Formula & Symmetry & Case & Theory & Free-carrier plasma energy [eV] \\
\hline
tetragonal MgZnGa & P4/nmm & wavelength: 633, thickness: 10 & PBEsol, from the optical spectrum & 6.60 \\